DFT results

Calculations on PdAl8Si7O28 (1-11) (P1) with r2SCAN yield a specific surface energy of 1.00 J m⁻².
Calculations on MgPt5 (010) (Cmmm) with r2SCAN yield a specific surface energy of 1.89 J m⁻².
Calculations on PdTi15S32 (21-31) (R3m) with r2SCAN (remark: may be polar) yield a specific surface energy of 0.64 J m⁻².
Calculations on spinel CdSc2Se4 (310) with r2SCAN+rVV10 yield a specific surface energy of 0.75 J m⁻².
With r2SCAN, we obtain for the (110) surface of Ga2Al4O8(O2) (Pnnm) a specific surface energy of 1.14 J m⁻².
Calculations on ScFe2SiC (110) (Cmcm) with r2SCAN yield a specific surface energy of 2.26 J m⁻².
With r2SCAN+rVV10, we obtain for the (01-12) surface of Zn3In2Se6 (R3) a specific surface energy of 0.64 J m⁻².
With r2SCAN, we obtain for the (100) surface of Be2Ge2As3P (C2) a specific surface energy of 1.06 J m⁻².
With r2SCAN, we obtain for Li3WO4 (100) (P2/c) a specific surface energy of 0.91 J m⁻².
Calculations on La5Pb3 (10-10) (P63/mcm) with r2SCAN yield a specific surface energy of 0.79 J m⁻².
Calculations on the (210) facet of lanthanum borate (LaBO3) (Pnma) with r2SCAN yield a specific surface energy of 0.84 J m⁻².
Calculations on the (10-13) surface of Sr3SbBO3 (P63/mmc) with r2SCAN (remark: may be polar) yield a specific surface energy of 0.89 J m⁻².
With r2SCAN+rVV10, we obtain for the (20-21) surface of TiAsH (P-6m2) a specific surface energy of 1.68 J m⁻².
Calculations on K3GaTe3 (100) (P21/c) with r2SCAN+rVV10 yield a specific surface energy of 0.22 J m⁻².
With r2SCAN, we obtain for ScMn2Pt9 (001) (P4/mmm) a specific surface energy of 2.07 J m⁻².
With PBEsol, we obtain for La2Pd4Al3 (131) (Cmce) a specific surface energy of 1.23 J m⁻².